When Cs2PtF4BrCl in I4mm is calculated with HSE06 (remark: doubtful: the cell and its end members may not have kept one structure), the excess enthalpy over a mechanical mixture of I4/mmm Cs2PtF4Cl2 and I4/mmm Cs2PtF4Br2 is 1.183 meV per atom.